Calculated properties

formula & symmetry & method & result \\
\hline
LaRuSbO & P4/nmm & DFT (r2SCAN) & formation energy -1.89 eV per atom \\
tetragonal ScPd₂O₄ & I4₁/a & DFT (r2SCAN) & reflectance (450 nm) 30 %; reflectance (550 nm) 23 %; reflectance (633 nm) 20 %; reflectance (650 nm) 20 % \\
orthorhombic CrAlS₃ & Pnma & DFT (r2SCAN) & bulk over shear modulus 1.74; longitudinal sound speed 5.28 km/s; transverse sound speed 3.01 km/s; mean sound speed 3.35 km/s; Debye temperature 364 K; minimum lattice thermal conductivity 0.84 W/(m K) \\
cubic MoScF₆ & Fm3̄m & r²SCAN+U & distance to the next valence band of its spin 0.04 eV \\
orthorhombic Sr₃As₄ & Fdd2 & r²SCAN+rVV10 & electron density of states mass 0.53 m_e; effective density of conduction states at 300 K 9.8e+18 per cm³; distance to the next conduction band 0.00 eV; hole mass 1.5 m_e; hole density of states mass 2.5 m_e; effective density of valence states at 300 K 1e+20 per cm³ \\
Sc5CSe4 & I4/m & DFT (r2SCAN) & elastic constant (C11) 148 GPa; elastic constant (C12) 41.2 GPa; elastic constant (C13) 32.7 GPa; elastic constant (C33) 205 GPa; elastic constant (C44) 50.0 GPa; elastic constant (C66) 44.7 GPa \\
tetragonal In₄ZnCa₅ & P4/mmm & DFT (r2SCAN) & mean Bader basin volume (Ca) 15.6 Å³; mean Bader basin volume (Zn) 34.6 Å³; mean Bader basin volume (In) 40.7 Å³ \\
LaCoSb2 & P4/nmm & DFT (r2SCAN) & density 7.39 g/cm³ \\
triclinic ZnCu₃Ge & P1̄ & DFT (r2SCAN) & field gradient Vzz (Zn) -3.47 ×10²¹ V/m²; field gradient's asymmetry (Zn) 0.21; quadrupole coupling size (Zn) 10.2 MHz; highest NQR line (Zn) 3.05 MHz; field gradient Vzz (Ge) 5.75 ×10²¹ V/m²; field gradient's asymmetry (Ge) 0.77 \\
orthorhombic ZrK₂TeS₂ & Cmcm & r²SCAN+rVV10 & electron density of states mass 1.2 m_e; effective density of conduction states at 300 K 3.3e+19 per cm³; distance to the next conduction band 0.73 eV; hole mass 0.83 m_e; hole density of states mass 1.2 m_e; effective density of valence states at 300 K 3.1e+19 per cm³ \\
tetragonal TaCs₂Br₂Cl₄ & I4/mmm & r²SCAN+rVV10 & nearest neighbours (Ta–Cl) 2.41 Å; nearest neighbours (Ta–Br) 2.59 Å; nearest neighbours (Cs–Cl) 3.68 Å \\
trigonal RhNaK₂Cl₆ & P3̄m1 & hybrid DFT (HSE06) & theoretical least direct gap 3.48 eV; theoretical band gap with spin-orbit coupling 3.41 eV \\